Simulation summary

Within r²SCAN+rVV10, the reaction SiH4(g) → SiH3* + H* (dissociative adsorption) at neighbouring atoms of two dimers in one row (bare Ge and bare Ge) on bare germanium (001) wafer surface, 2×1 reconstructed (2.56 nm² supercell) is found to have a new Si-Ge bond length in the product of 2.37 angstrom and a new H-Ge bond length in the product of 1.55 angstrom. The reaction Si3H8(g) → SiH(SiH3)2* + H* (dissociative adsorption; SiH(SiH3)2 goes to the Ge atom and H to the Si atom) at the two atoms of one dimer (bare Si and bare Ge) on Si(001)-(2×1):H surface, apart from the reacting sites (2.36 nm² supercell) was studied in r²SCAN+rVV10, where its new Si-Ge bond length in the product equals 2.39 angstrom and its new H-Si bond length in the product equals 1.49 angstrom.